## Ga2TaSbO8 in Cmmm
DFT-r2SCAN results
energy separation ΔE to the next valence band: 0.40 eV

## TaTe2Cl6 in P-1
r²SCAN+rVV10 results
energy separation ΔE to the next valence band: 0.11 eV